Crystal & Space group & Theory & Result \\
\hline
YNiGe & P63/mmc & r2SCAN & shear modulus 42 GPa; Young's modulus 110 GPa \\
As$_2$Ca$_3$Cd$_2$Se$_2$ & R$\bar{3}$m & r2SCAN & volume 25.2 Å³/atom \\